Simulation summary

Crystal	Space group	System	Functional	Result	expt.
In3Sn	Pm-3m	(111) surface, 10.8 Å film	HISS	calculated band gap 0.00 eV	bulk In3Sn (I4/mmm): band gap 0 eV (a metal, no gap)
Au3KLi2P2	No. 166	-	AM05	formation enthalpy -0.38 eV per atom	-
In2S2Se	C2/c	-	r²SCAN	formation enthalpy -0.72 eV per atom	-
TiMo3Te8	Pmm2	-	HISS	electronic DOS in a window of about ±0.4 eV centered on the Fermi energy 0.272 states/eV per atom	-